First-principles data

HfGeSe4 (#88), uniaxial [100] strain of +1.2% by r²SCAN -> lowest zone-center optical phonon frequency (negative if imaginary) 54.90 cm-1